Crystal	Case	Theory	Result
180° domain wall on the (21$\bar{3}$0) plane in wurtzite ZnS	at +2% biaxial strain transverse to the polar axis, IDB* domain wall, kink-to-kink distance 2½ cells, step carried by the kinks already present	r2SCAN+rVV10	mean bond length d$_{av}$ of Zn away from the domain wall 2.348 Å; mean Zn bond length at the domain wall 2.349 Å; average bond distance around Zn in the transition state of domain-wall migration 2.343 Å
the 180° domain wall on (11-20) in wurtzite ZnSe	the armchair inversion boundary, at +3% biaxial strain across the polar axis	r2SCAN+rVV10	mean bond length d$_{av}$ of Zn away from the domain wall 2.479 Å; mean Zn bond length at the domain wall 2.484 Å; average bond distance around Zn in the transition state of domain-wall migration 2.473 Å
the 180° domain wall on (21-30) in wurtzite Zn0.917Mg0.083O	an IDB* with a kink every 2½ cells, whose step moves those kinks, one random arrangement of 216 sites	r2SCAN+rVV10	mean bond length d$_{av}$ of Zn away from the domain wall 1.968 Å; mean bond length d$_{av}$ of Mg away from the domain wall 1.958 Å; mean Zn bond length at the domain wall 1.967 Å; mean Mg bond length at the domain wall 1.957 Å